Simulation summary

[r²SCAN] MgTiCu2 in Fm-3m: PDOS(EF) of titanium 3d orbitals per eV per atom of Ti = 1.26, PDOS(EF) of copper 3d orbitals per eV per atom of Cu = 0.11
[r²SCAN+rVV10] Ba3Au2Sb2 in C2/m: PDOS(EF) of barium 5d orbitals per eV per atom of Ba = 0.46, PDOS(EF) of gold 5d orbitals per eV per atom of Au = 0.056, PDOS(EF) of antimony 5s orbitals per eV per atom of Sb = 0.044, PDOS(EF) of antimony 5p orbitals per eV per atom of Sb = 0.70
[r²SCAN+U] K4NaNi3F12 in Im-3m: PDOS(EF) of nickel 3d orbitals per eV per atom of Ni = 0.64, PDOS(EF) of fluorine 2p orbitals per eV per atom of F = 0.21
[r²SCAN] PdAuS2 in R-3m: PDOS(EF) of palladium 4d orbitals per eV per atom of Pd = 0.77, PDOS(EF) of gold 5d orbitals per eV per atom of Au = 0.096, PDOS(EF) of sulfur 3p orbitals per eV per atom of S = 0.51
[r²SCAN] LaPdAu in Cmcm: PDOS(EF) of lanthanum 5d orbitals per eV per atom of La = 0.68, PDOS(EF) of lanthanum 4f orbitals per eV per atom of La = 0.065, PDOS(EF) of palladium 4d orbitals per eV per atom of Pd = 0.10, PDOS(EF) of gold 5d orbitals per eV per atom of Au = 0.031
[r²SCAN] Heusler Fe2TiSb: PDOS(EF) of iron 3d orbitals per eV per atom of Fe = 0.38, PDOS(EF) of titanium 3d orbitals per eV per atom of Ti = 0.16, PDOS(EF) of antimony 5s orbitals per eV per atom of Sb = 0.008, PDOS(EF) of antimony 5p orbitals per eV per atom of Sb = 0.087
[r²SCAN+rVV10] LaSb2 in Cmce: PDOS(EF) of lanthanum 5d orbitals per eV per atom of La = 0.14, PDOS(EF) of lanthanum 4f orbitals per eV per atom of La = 0.056, PDOS(EF) of antimony 5s orbitals per eV per atom of Sb = 0.019, PDOS(EF) of antimony 5p orbitals per eV per atom of Sb = 0.28
[r²SCAN] Ni8ZnSn2 in Immm: PDOS(EF) of nickel 3d orbitals per eV per atom of Ni = 1.01, PDOS(EF) of zinc 3d orbitals per eV per atom of Zn = 0.014, PDOS(EF) of tin 5s orbitals per eV per atom of Sn = 0.054, PDOS(EF) of tin 5p orbitals per eV per atom of Sn = 0.29